Simulation summary

Tetrakis(dimethylamido)hafnium adsorbed on a full inhibitor layer of 3-hexyne (bound by hexyne + H* → C6H11*; 2.7 per nm²), less one molecule per cell, on a-MoO3 surface (4.1 OH nm⁻²) representing the native oxide of molybdenum (1.46 nm² cell, gas at 10 Pa) was studied in transition-state theory on HSE06-D3(BJ)//r2SCAN+rVV10 (remark: not checked against measurements; one patch of a glass that a learned potential made; with estimated vibrations), where its log10 θ_mol,eq (fractional, non-reactive) at 250 °C equals -7.3. Within optB88-vdW//r2SCAN+rVV10, the reaction Hf(NMe2)4 → C8H23HfN4* + H* (by C-H scission, on the surface's metal atoms; Hf(NMe2)4 = tetrakis(dimethylamido)hafnium) at a full inhibitor layer of (dimethylamino)trimethylsilane (bound by SiMe3(NMe2) → SiC5H14N* + ½ H2; 1.9 per nm²) on distorted bare cubic TaN(100) surface (1.54 nm² cell) (remark: not checked against measurements; its electronic state is in doubt; the ideal slab's distortion is peculiar to this cell) is found to have an E(adsorbed products) − E(separated reactants) of -1.70 eV. Within transition-state theory on optB88-vdW//r2SCAN+rVV10, the reaction O-[C6H11]* + Hf(NMe2)4 → O-Hf(NMe2)3* + [C6H11]NMe2 (Hf(NMe2)4 = tetrakis(dimethylamido)hafnium) at a full inhibitor layer of 3-hexyne (bound by hexyne + H* → C6H11*; 3.1 per nm²) on TiN(111), with a full layer of O in the places of the next N, and H on one O in three (1.62 nm² cell, gas at 10 Pa) (remark: not checked against measurements; from a constrained structure, not a true saddle; other bonds change too; with estimated vibrations) is found to have a log10 of the rate constant from the adsorbed state in s⁻¹ at 250 °C of -50.4. Within transition-state theory on r2SCAN+rVV10, H2 adsorbed on Si(100)-(2×1), with one H on each dimer atom, carrying the product of Si-H* + Ru(C6H6)(chd) → Si-Ru(C6H6)(chd·H)* (1.18 nm² cell, gas at 10 Pa) (remark: not checked against measurements) is found to have a log10 θ_mol,eq (fractional, non-reactive) at 250 °C of -7.3. Within HSE06-D3(BJ)//r2SCAN+rVV10, the reaction [C4H9S]* + MoCl5 → Cl* + [C4H9S]MoCl4 at a full inhibitor layer of butanethiol (bound by BuSH + F* → C4H9S* + HF; 4.2 per nm²), less one molecule per cell, on amorphous HfO2 slab terminated by 6.7 F per nm² (1.19 nm² cell) (remark: not checked against measurements; from a constrained structure, not a true saddle; one patch of a glass that a learned potential made; the slab has a lower form; the top may be a constrained point on the way into the layer) is found to have an apparent activation energy relative to the separated reactants of -0.61 eV. Within optB88-vdW//r2SCAN+rVV10, tetrakis(dimethylamido)hafnium adsorbed on a full inhibitor layer of aniline (bound by aniline + OH* → C6H6N* + H2O; 4.9 per nm²) on hydroxylated w-ZnO(0001) with 5.6 bridging OH nm⁻² (1.44 nm² cell) (remark: not checked against measurements; the polar slab has an unscreened field) is found to have a molecular ΔE_ads (negative for binding) of -0.88 eV. The reaction MoOCl4 → MoOCl3* + Cl* on clean (110)-oriented NiAl surface (0.92 nm² cell, gas at 10 Pa) was studied in transition-state theory on r2SCAN+rVV10 (remark: this method missed its lab check on sticking probabilities), where its log10(A / s⁻¹) for the reaction from the adsorbed state at 250 °C equals 12.2 and its log10 of the rate constant from the adsorbed state in s⁻¹ at 250 °C equals 12.1. Within r2SCAN+rVV10, H2 adsorbed on Cu2O(100) with 5.6 bridging OH per nm² (a model of copper's native oxide), carrying the product of O-H* + Ru(dmpd)2 → O-Ru(dmpd)* + Hdmpd (1.43 nm² cell) (remark: a bond of the adsorbed molecule is much longer than in the gas; the precursor's own reaction is doubtful; the reference surface relaxed to a lower form) is found to have a nearest-neighbor distance from the molecule's H to surface Ru of 1.65 Å, a (d_ads − d_gas)/d_gas for the molecule's most stretched H-H bond of 29 % and a net molecular charge in the adsorbed state (Bader partitioning) of -0.09 e. The reaction Al(iBu)3 → C12H26Al* + H* (by C-H scission; Al(iBu)3 = triisobutylaluminium) at a full inhibitor layer of aniline (bound by aniline → C6H6N* + ½ H2; 2.7 per nm²) on clean tungsten (110) surface (1.48 nm² cell) was studied in r2SCAN+rVV10 (remark: not checked against measurements), where its apparent activation energy relative to the separated reactants equals 0.31 eV, its activation energy from the adsorbed state equals 1.77 eV, its E_TS(inhibited) − E_TS(uninhibited), each at its best site equals 3.00 eV and its E(adsorbed products) − E(separated reactants) equals -0.58 eV. Dimethylbis(methylcyclopentadienyl)hafnium adsorbed on a full inhibitor layer of (dimethylamino)trimethylsilane (bound by SiMe3(NMe2) → SiC5H14N* + ½ H2; 1.9 per nm²) on bare Ru(0001) (1.57 nm² cell, gas at 10 Pa) was studied in transition-state theory on optB88-vdW//r2SCAN+rVV10 (remark: not checked against measurements; with estimated vibrations), where its log10 θ_mol,eq (fractional, non-reactive) at 250 °C equals -6.6. Within r2SCAN+rVV10, H2 adsorbed on amorphous WO3 with 4.1 OH per nm² (a model of tungsten's native oxide), carrying the product of O-H* + Ru(EtCp)(NC4H4) → O-Ru(EtCp)* + pyrrole (1.46 nm² cell) (remark: not checked against measurements; includes a rearrangement of the surface; one patch of a glass that a learned potential made; the reference surface relaxed to a lower form) is found to have a molecular ΔE_ads (negative for binding) of -0.46 eV. The initial uptake of methoxo(methyl)bis(methylcyclopentadienyl)hafnium with no inhibitor on bare Cu(111) versus α-cristobalite SiO2(101) with 4.9 Si-H per nm² (precursor at 10 Pa) was studied in transition-state theory on rev-vdW-DF2//r2SCAN+rVV10 (no better than guessing on published processes) (remark: this method missed its lab check on sticking probabilities; first steps on ideal surfaces, not a film's selectivity; the limits are for a further step that takes 1 s or no time; this approach missed its lab check on selectivity; uptake on Cu(111) may be too high), where its lower bound on log10 of the Cu(111)-to-H-terminated-cristobalite uptake rate ratio (150 °C) equals 5.8, its lower bound on log10 of the Cu(111)-to-H-terminated-cristobalite uptake rate ratio (250 °C) equals 4.9, its lower bound on log10 of the Cu(111)-to-H-terminated-cristobalite uptake rate ratio (350 °C) equals 4.3, its upper limit of log10[r(Cu(111))/r(H-terminated cristobalite)] at 150 °C equals 19.5, its upper limit of log10[r(Cu(111))/r(H-terminated cristobalite)] at 250 °C equals 16.0 and its upper limit of log10[r(Cu(111))/r(H-terminated cristobalite)] at 350 °C equals 13.6. Bis(ethylcyclopentadienyl)ruthenium adsorbed on a full inhibitor layer of pinacolborane (bound by HBpin + H* → BC6H12O2* + H2; 1.7 per nm²), less one molecule per cell, on amorphous Si3N4 with 4.3 NH2 and 4.3 NH per nm² (1.16 nm² cell) was studied in transition-state theory on rev-vdW-DF2//r2SCAN+rVV10 (remark: not checked against measurements; one patch of a glass that a learned potential made; the slab has a lower form; with estimated vibrations), where its Arrhenius E_des for intact molecular desorption at 250 °C equals 0.93 eV, its common logarithm of k_des in s⁻¹ for the molecularly adsorbed species leaving intact at 150 °C equals 7.1, its common logarithm of k_des in s⁻¹ for the molecularly adsorbed species leaving intact at 250 °C equals 9.2 and its common logarithm of k_des in s⁻¹ for the molecularly adsorbed species leaving intact at 350 °C equals 10.7. Within transition-state theory on r2SCAN+rVV10, the reaction O-H* + MoO2Cl2 → O-MoO2Cl* + HCl at a full inhibitor layer of 3-hexyne (bound by hexyne + H* → C6H11*; 2.8 per nm²) on w-CoO(0001) with a bridging OH density of 5.7 × 10¹⁴ cm⁻² (Co native oxide model) (1.40 nm² cell, gas at 10 Pa) (remark: not checked against measurements; a higher saddle may lie on the way; an unconfirmed saddle; with estimated vibrations) is found to have an activation energy for reaction out of the adsorbed state from the Arrhenius equation at 400 °C of 1.13 eV, a log10(A / s⁻¹) for the reaction from the adsorbed state at 400 °C of 12.0, a log10 of the rate constant from the adsorbed state in s⁻¹ at 400 °C of 3.5 and a log10 of the reaction probability at 400 °C of -10.3. Within transition-state theory on optB88-vdW//r2SCAN+rVV10, the reaction O-H* + RuO4 → O-RuO3(OH)* at a full inhibitor layer of (dimethylamino)dimethyl(octyl)silane (bound by SiMe2(nOct)(NMe2) + H* → SiC10H23* + C2H7N; 2.8 per nm²), less one molecule per cell, on amorphous SiO2 film surface with an areal OH density of 4.1/nm² (1.45 nm² cell, gas at 10 Pa) (remark: not checked against measurements; an unconfirmed saddle; one patch of a glass that a learned potential made; the product can fall back, so it assumes a further step that takes 1 s; the reference layer relaxed to a lower form; the slab has a lower form; with estimated vibrations) is found to have a log10 of the net turnover frequency in s⁻¹ at 150 °C, neglecting competing reactions of -21.8, a log10 of the net turnover frequency in s⁻¹ at 250 °C, neglecting competing reactions of -19.9 and a log10 of the net turnover frequency in s⁻¹ at 350 °C, neglecting competing reactions of -18.7. Within transition-state theory on optB88-vdW//r2SCAN+rVV10, the reaction [C6H6N]* + Ru(dmpd)2 → dmpd* + [C6H6N]Ru(dmpd) (Ru(dmpd)2 = bis(2,4-dimethylpentadienyl)ruthenium) at a full inhibitor layer of aniline (bound by aniline → C6H6N* + ½ H2; 5.4 per nm²) on clean copper (111) surface (1.48 nm² cell, gas at 10 Pa) (remark: not checked against measurements; a surface atom is drawn up, over an unknown barrier; an inhibitor lifts off the surface, over an unknown barrier; from a constrained structure, not a true saddle; the final products' energy is unknown; with estimated vibrations) is found to have a log10 of the net turnover frequency in s⁻¹ at 150 °C, neglecting competing reactions of -28.0, a log10 of the net turnover frequency in s⁻¹ at 250 °C, neglecting competing reactions of -22.8 and a log10 of the net turnover frequency in s⁻¹ at 350 °C, neglecting competing reactions of -19.2. The reaction ZnEt2 → C4H9Zn* + H* (by C-H scission; ZnEt2 = diethylzinc) at a full inhibitor layer of butanethiol (bound by BuSH → C4H9S* + ½ H2; 5.9 per nm²) on clean molybdenum (110) surface (1.54 nm² cell, gas at 10 Pa) was studied in transition-state theory on rev-vdW-DF2//r2SCAN+rVV10 (remark: not checked against measurements; assumes that the H is carried off; from a constrained structure, not a true saddle; other bonds change too; the inhibitors move aside, over an unknown barrier; the top may be a constrained point on the way into the layer; with estimated vibrations), where its log10 of the net turnover frequency in s⁻¹ at 150 °C, neglecting competing reactions equals -23.8, its log10 of the net turnover frequency in s⁻¹ at 250 °C, neglecting competing reactions equals -19.3 and its log10 of the net turnover frequency in s⁻¹ at 350 °C, neglecting competing reactions equals -16.2. The reaction Mo(CO)2(NO)* + H2 → Mo(CO)(NO)(H2)* + CO (with further changes of bonds, with the co-reactant's H-H bond parted) on hydroxylated monoclinic ZrO2(-111), with 4.5 bridging OH per nm², carrying the product of O-H* + Mo(MeCp)(CO)2(NO) → O-Mo(CO)2(NO)* + MeCpH (1.33 nm² cell) was studied in rev-vdW-DF2//r2SCAN+rVV10 (remark: not checked against measurements; other bonds change too; the reference surface relaxed to a lower form), where its overall energy change of reaction from isolated reactants to isolated products equals 1.14 eV and its desorption energy of the gaseous by-product equals 0.21 eV. Within optB88-vdW//r2SCAN+rVV10, the reaction RuCp2 → C10H9Ru* + H* (by C-H scission; RuCp2 = bis(cyclopentadienyl)ruthenium) on bare Co(0001) (0.84 nm² cell) (remark: r2SCAN+rVV10 missed its lab check on barriers; a higher saddle may lie on the way) is found to have an apparent activation energy relative to the separated reactants of -0.43 eV. The reaction C3H9OSi* + H2 → C3H10OSi + H* at a full inhibitor layer of (dimethylamino)trimethylsilane (bound by SiMe3(NMe2) + H* → SiC3H9* + C2H7N; 2.5 per nm²) on disordered RuO2 adlayer on Ru(0001) with surface OH coverage of 3.8 per nm² (model of native RuOx on Ru) (1.57 nm² cell) was studied in RPBE//r2SCAN+rVV10 (remark: r2SCAN+rVV10 missed its lab check on layers' densities and losses; an unconfirmed saddle; its electronic state is in doubt; one patch of a glass that a learned potential made; the saddle covers only part of the step; the top comes before the co-reactant splits), where its apparent activation energy relative to the separated reactants equals 0.35 eV and its largest barrier from any local minimum along the path equals -0.18 eV. Within transition-state theory on optB88-vdW//r2SCAN+rVV10 (no better than guessing on published processes), the initial uptake of (cyclopentadienyl)trimethoxohafnium with no inhibitor on clean Cu(111) vs. AlN(0001) with 75% of the top-layer Al atoms capped by NH2 and the other 25% by NH3 (precursor at 10 Pa) (remark: r2SCAN+rVV10 missed its lab check on sticking probabilities; first steps on ideal surfaces, not a film's selectivity; this approach missed its lab check on selectivity; uptake on AlN may be too low) is found to have a log10[uptake rate on Cu(111) / uptake rate on AlN] at 250 °C of 7.5. The initial uptake of bis(ethylcyclopentadienyl)ruthenium with no inhibitor on bare Ta(110) versus methylated amorphous SiO2 (a model of SiOCH), with 2.8 Si-CH3 and 1.4 OH per nm² (precursor at 10 Pa) was studied in transition-state theory on optB88-vdW//r2SCAN+rVV10 (no better than guessing on published processes) (remark: r2SCAN+rVV10 missed its lab check on sticking probabilities; first steps on ideal surfaces, not a film's selectivity; one patch of a glass that a learned potential made; the limits are for a further step that takes 1 s or no time; the slab may have a lower form; this approach missed its lab check on selectivity; uptake on SiOCH may be too high; uptake on Ta(110) may be too high), where its lower limit of log10 r_uptake(Ta(110)) − log10 r_uptake(SiOCH) at 150 °C equals 14.4 and its log10(uptake rate on Ta(110) / uptake rate on SiOCH) at 150 °C, upper limit equals 18.1. The reaction Si-H* + MoO2Cl2 → Si-(MoO2Cl2·H)* on H/Si0.5Ge0.5(100)-(2×1) (two H per dimer, one on each atom) (1.22 nm² cell, gas at 10 Pa) was studied in transition-state theory on optB88-vdW//r2SCAN+rVV10 (remark: r2SCAN+rVV10 missed its lab check on sticking probabilities; one random arrangement of the alloy; with estimated vibrations), where its activation energy for reaction out of the adsorbed state from the Arrhenius equation at 250 °C equals 0.61 eV, its log10 of the rate constant from the adsorbed state in s⁻¹ at 250 °C equals 6.3, its log10 of the rate constant of the reverse reaction in s⁻¹ at 250 °C equals 5.2 and its lg(r_f / s⁻¹) per site, reverse reaction excluded, T = 250 °C equals -2.0. Within r2SCAN+rVV10, the reaction Mo(PhEt)(PhEt·H)* + H2 → MoH(PhEt)* + PhEt·H2 on Mo(PhEt)2-exposed amorphous TiO2 (4.1 OH·nm⁻²) carrying O-Mo(PhEt)(PhEt·H)* from reaction with O-H* (1.46 nm² cell) (remark: not checked against measurements; a lower path may exist; one patch of a glass that a learned potential made; other bonds change too; the precursor's own reaction is doubtful) is found to have an activation energy from the adsorbed state of 0.78 eV and an apparent activation energy relative to the separated reactants of 0.69 eV. Within optB88-vdW//r2SCAN+rVV10, the reaction O-H* + HfCl4 → O-HfCl3* + HCl at a full inhibitor layer of (dimethylamino)trimethylsilane (bound by SiMe3(NMe2) + H* → SiC3H9* + C2H7N; 2.3 per nm²) on hydroxylated rutile SnO2(110), with 4.7 terminal OH and 4.7 bridging OH per nm² (1.29 nm² cell) (remark: not checked against measurements; sensitive to the slab's thickness) is found to have an overall energy change of reaction from isolated reactants to isolated products of 0.29 eV. The reaction [C4H9S]* + HfCl4 → Cl* + [C4H9S]HfCl3 at a full inhibitor layer of butanethiol (bound by BuSH → C4H9S* + H*; 3.6 per nm²) on clean CoSi2(111) surface with Si-Co-Si trilayer termination (1.10 nm² cell) was studied in r2SCAN+rVV10 (remark: not checked against measurements; from a constrained structure, not a true saddle), where its apparent activation energy relative to the separated reactants equals 0.18 eV and its activation energy from the adsorbed state equals 0.63 eV. The reaction Hf(NMe2)4 → C8H23HfN4* + H* (by C-H scission; Hf(NMe2)4 = tetrakis(dimethylamido)hafnium) on clean rhodium (111) surface (0.99 nm² cell, gas at 10 Pa) was studied in transition-state theory on r2SCAN+rVV10 (remark: this method missed its lab check on sticking probabilities; crowded by its periodic images; r2SCAN+rVV10's magnetism here may be an artefact), where its activation energy for reaction out of the adsorbed state from the Arrhenius equation at 250 °C equals 0.32 eV, its log10(A / s⁻¹) for the reaction from the adsorbed state at 250 °C equals 13.0, its log10 of the rate constant from the adsorbed state in s⁻¹ at 250 °C equals 9.8, its log10 of the rate constant of the reverse reaction in s⁻¹ at 250 °C equals 5.5 and its log10 of the reaction probability at 250 °C equals 0.0.